Al3CuLa (I4mm)
functional: PBEsol
electronic density of states near the Fermi level (within about 0.2 eV): 0.277 states/eV per atom

PdPtSi2 (Pmn21), -4.5% strain along the [100] axis, no transverse cell relaxation
functional: LDA
electronic density of states near the Fermi level (within about 0.2 eV): 0.273 states/eV per atom

AuYAs2 (P4/nmm), at the lattice parameters of YCuAs2
functional: LDA
electronic density of states near the Fermi level (within about 0.2 eV): 0.289 states/eV per atom

V2O5 (I4/mmm), pressurized to 5 GPa
functional: r2SCAN+rVV10
electronic density of states near the Fermi level (within about 0.2 eV): 0.243 states/eV per atom

AgSbSe2 (P4/mmm)
functional: RPBE
electronic density of states near the Fermi level (within about 0.2 eV): 0.302 states/eV per atom
mean carrier speed at the Fermi energy: 4.037 10⁵ m/s

WGeSi (P4/mmm)
functional: PBE
electronic density of states near the Fermi level (within about 0.2 eV): 0.174 states/eV per atom

SnGaNiMn (F-43m)
functional: AM05
electronic density of states near the Fermi level (within about 0.2 eV): 0.534 states/eV per atom
mean carrier speed at the Fermi energy: 3.544 10⁵ m/s
spin polarisation in the vicinity of the Fermi level: -48.45 %
maximum site-projected spin moment: 3.366 μ_B

Bi2Re3S3 (P-62m)
functional: r2SCAN
electronic density of states near the Fermi level (within about 0.2 eV): 0.787 states/eV per atom

MoHf5C4 (P-3m1)
functional: PBE
remark: doubtful: the k-mesh, or the interpolation on it, may be too coarse
electronic density of states near the Fermi level (within about 0.2 eV): 0.381 states/eV per atom

PbGeH8 (Amm2), at the lattice parameters of PbSnH8
functional: r2SCAN
electronic density of states near the Fermi level (within about 0.2 eV): 0.185 states/eV per atom

TiVCSn (Pmm2), at 10 GPa
functional: PBE
electronic density of states near the Fermi level (within about 0.2 eV): 0.807 states/eV per atom

ReMgSr2O6 (Fm-3m)
functional: r2SCAN
electronic density of states near the Fermi level (within about 0.2 eV): 0.323 states/eV per atom
spin polarisation in the vicinity of the Fermi level: 99.42 %
maximum site-projected spin moment: 0.467 μ_B

V2OTeI2 (P4mm)
functional: rev-vdW-DF2
electronic density of states near the Fermi level (within about 0.2 eV): 0.925 states/eV per atom

Ir2Mn5Mo (Amm2)
functional: BLYP
electronic density of states near the Fermi level (within about 0.2 eV): 1.145 states/eV per atom

beta-AlLi, pressurized to 2.5 GPa
functional: PBEsol
electronic density of states near the Fermi level (within about 0.2 eV): 0.175 states/eV per atom
mean carrier speed at the Fermi energy: 5.500 10⁵ m/s

Ta3Ge4Si2 (C2), [010]–[001] shear strain: +2.25%
functional: rev-vdW-DF2
electronic density of states near the Fermi level (within about 0.2 eV): 0.393 states/eV per atom
ΔE vs. the undeformed cell: 2.742 meV per atom
shear component of the stress tensor: 2.445 GPa

rock-salt ScS (Fm-3m), -1.5% biaxial strain in the (110) plane
functional: BLYP
electronic density of states near the Fermi level (within about 0.2 eV): 0.585 states/eV per atom
mean carrier speed at the Fermi energy: 6.561 10⁵ m/s
ΔE vs. the undeformed cell: 4.277 meV per atom
mean in-plane stress σ_∥ (positive = tensile): -2.616 GPa

InCuS2 (R-3m)
functional: PBEsol
remark: doubtful
electronic density of states near the Fermi level (within about 0.2 eV): 0.374 states/eV per atom

PtPdGeSi (Pm), biaxially strained by +0.5% in the (001) plane
functional: SCAN
electronic density of states near the Fermi level (within about 0.2 eV): 0.236 states/eV per atom

B33 NiZr (Cmcm)
functional: r2SCAN
electronic density of states near the Fermi level (within about 0.2 eV): 0.589 states/eV per atom
mean carrier speed at the Fermi energy: 3.557 10⁵ m/s

MnCrSe2 (P4/mmm)
functional: PBE
electronic density of states near the Fermi level (within about 0.2 eV): 0.470 states/eV per atom
mean carrier speed at the Fermi energy: 5.515 10⁵ m/s
spin polarisation in the vicinity of the Fermi level: 38.08 %
maximum site-projected spin moment: 4.204 μ_B

ordered Ge0.75Sn0.25 (P3m1)
functional: SCAN
electronic density of states near the Fermi level (within about 0.2 eV): 0.171 states/eV per atom

WNbO5 (Amm2)
functional: r2SCAN
electronic density of states near the Fermi level (within about 0.2 eV): 0.412 states/eV per atom

ordered LiTa0.5Nb0.5S3 (R-3)
functional: PBE
remark: doubtful
electronic density of states near the Fermi level (within about 0.2 eV): 0.047 states/eV per atom